Computed values

RPBE//r²SCAN+rVV10 run on bare TiN(100), inhibitor layer of thiophene (bound by thiophene → C4H3S* + ½ H2), 1.78 nm² cell (remark: r2SCAN+rVV10 missed its lab check on layers' densities and losses; its electronic state is in doubt; this layer may not form) finished: saturation uptake per unit area, until sites run out or further molecules gain over 0.5 eV less than the first = 3.9 molecules per nm²
RPBE//r²SCAN+rVV10 run on Si0.5Ge0.5(100)-(2×1) surface with one H on each dimer atom, after F has replaced 0.8 H per nm², reaction H(surface) + HF(g) → F(surface) + H2(g), lateral cell area of 1.23 nm² (remark: r2SCAN+rVV10 missed its lab check on metals; one random arrangement of the alloy) finished: ΔEr averaged over coverage from 0 to this value = -0.85 eV
r²SCAN ΔSCF on r²SCAN+rVV10 geometries run on adsorbate-free Cu (111) facet, Mo atom (in Cl4Mo; bonded to 4 Cl, and to 3 Cu of the surface) of the adsorbed product of the step MoCl5 → MoCl4* + Cl*, surface coverage 1.14 nm⁻² (remark: its lab check passed, but had no case like this; its calibration, in a metal, may not carry over; the product may have lower forms; about the mean of a spin-split line; less sure for a transition metal in a compound) finished: Mo 3d5/2 core-level binding energy relative to EF (calibrated against one experimental peak) = 228.12 eV
r²SCAN-D4//ωB97X-D3(BJ) run on gas-phase dissociative ionization e⁻ + AlH(SiMe3) → Al(SiMe3) + H⁺ + 2 e⁻ (remark: not checked against measurements) finished: 0 K thermochemical threshold energy = 16.19 eV
RPBE//r²SCAN+rVV10 run on 4H-SiC(0001), with one H on each top Si atom, after replacing 12.2 H per nm² by F, lateral cell area of 0.98 nm² (remark: a rebuilt layer, which a real surface needn't reach; on the hexagonally stacked one of this polytype's two terraces; r2SCAN+rVV10 missed its lab check on level shifts) finished: shift of the vacuum level from the unmodified surface, relative to the potential deep in the slab = 2.11 eV
RPBE run on single Mo adatom on the Ta(110) surface alloy with 25 at.% Cu in the outermost layer (remark: not checked against measurements; the added element's arrangement is assumed) finished: lowest-barrier direction's hop activation energy = 1.164 eV, exchange diffusion barrier with a surface atom = 0.631 eV
ωB97M-V//ωB97X-D3(BJ) run on gaseous InOCl, name: chlorooxoindium finished: O 2p character of the orbital vacated on vertical ionization = 89 %, In 5p character of the orbital vacated on vertical ionization = 7 %, r.m.s. radius of the orbital that loses an electron on vertical ionisation = 1.1 angstrom
r²SCAN+rVV10 run on short-circuited Ru(0001)/Hf0.5Zr0.5O2(111)/Ru(0001) capacitor with a polar Pca2_1 film, 6 cation planes thick, ordered alloy, hcp Ru strained to fit the film, abrupt single-domain model, polarization counted from cubic fluorite, with 1/2 O removed and 1/2 F added for each outermost cation at its top interface, polarized toward the top interface (remark: the same calculation in HSE06 missed its lab check) finished: n-type SBH (polarization away from the interface) = 1.78 eV, EC − EF at the interface that the polarisation points towards = 1.89 eV, Schottky barrier for holes ΦBp (P away from the contact) = 2.78 eV, p-type Schottky barrier with polarisation pointing towards the interface = 2.67 eV
r²SCAN+rVV10 run on β-Si3N4(0001) terminated with 6.0 NH2 and 6.0 NH groups per nm², reaction N-H* + BCl3 → N-BCl2* + HCl (first ligand exchange), 1.50 nm² slab cell finished: ZPE contribution to the adsorption energy of the precursor state before reaction = 0.09 eV, ZPE contribution to the overall reaction energy, with reactants and products both at infinite separation = -0.09 eV
scalar-relativistic r²SCAN run on Zr–I pair (neutral atoms, isolated), lowest-energy electronic solution found finished: energy of the HOMO with the atoms 1.4 Å apart = -3.60 eV, energy of the HOMO with the atoms 1.5 Å apart = -3.69 eV, energy of the HOMO with the atoms 1.6 Å apart = -3.52 eV, energy of the HOMO with the atoms 1.8 Å apart = -3.33 eV, energy of the HOMO with the atoms 2 Å apart = -3.33 eV, energy of the HOMO with the atoms 2.2 Å apart = -3.48 eV
r²SCAN-D4//ωB97X-D3(BJ) run on gas-phase dissociation MoMeCl3 → MoCl3 + CH3 (remark: not checked against measurements) finished: bond dissociation energy at 0 K = 2.30 eV
ωB97M-V/SMD//B3LYP-D4 run on H3O⁺-assisted hydrolysis of the Ge–N bond of Ge(OH)3-NHGe(OH)3 (a model cluster for the oxidized germanium nitride surface) in water, 1 M etchant, 3 more waters treated explicitly, associative channel (remark: this method missed its lab check; a lower path may exist) finished: ΔG‡(25 °C, largest rise from reactants or any earlier minimum) = 39.0 kJ/mol, log10 of the per-bond transition state theory rate in s⁻¹ at 25 °C in 1 M etchant = 6.0, log10 k_Eyring (second order, per bond, k in L mol⁻¹ s⁻¹, dilute limit, 25 °C) = 6.0
RPBE//rev-vdW-DF2 run on reaction cyclo[C(CH2CH3)CH2CH2CHCH]* → EtCpH* + H* on Ni-terminated δ-Ni2Si(100) (axes b < a < c), EtCpH: 1-ethylcyclopentadiene finished: intrinsic activation energy of the surface step, from the adsorbed reactant = 0.30 eV
GGA-PBEsol run on hydroxylated monoclinic HfO2(-111), with 2.3 terminal OH and 2.3 bridging OH per nm², band of the O-H stretch of OH bonded to Hf (one mode per cell) at the reacting site before the step O-H* + ZnEt2 → O-ZnEt* + C2H6, 1.3 nm² cell (remark: not checked against measurements) finished: per-cell infrared absorption intensity for light polarized normal to the surface = 11 km/mol
r²SCAN+rVV10 run on M-phase (P21/c) ZrO2 (001) film with 3 layers of metal ions and vacuum on both sides, clean surface (remark: not checked against measurements; it may have no barrier to the lower form; only metastable) finished: mean d(M–O_2c) on the higher-E_vac face = 2.04 angstrom, avg. O Bader charge (bound to 2 cations, higher-E_vac face) = -1.28 e, mean d(M–O_3c) on the higher-E_vac face = 2.06 angstrom, avg. O Bader charge (bound to 3 cations, higher-E_vac face) = -1.29 e, mean d(M–O_4c) on the higher-E_vac face = 2.26 angstrom, avg. O Bader charge (bound to 4 cations, higher-E_vac face) = -1.37 e
HSE run on corundum (Al2O3), Si_Al-V_O pair, global-minimum configuration found for each charge state (remark: not checked against measurements) finished: (+1/-1) charge transition level above the VBM at -1.5% hydrostatic volume change = 6.438 eV, (+1/-1) charge transition level above the VBM at +1.5% hydrostatic volume change = 6.190 eV, CTL (+1/-1) referenced to the valence band edge, -2% in-plane biaxial strain on (001) = 6.465 eV, CTL (+1/-1) referenced to the valence band edge, +2% in-plane biaxial strain on (001) = 5.896 eV, ε(+1/-1) − E_VBM for the lowest-energy orientation under [100] uniaxial stress at -1% strain = 6.290 eV, ε(+1/-1) − E_VBM for the lowest-energy orientation under [100] uniaxial stress at +1% strain = 6.187 eV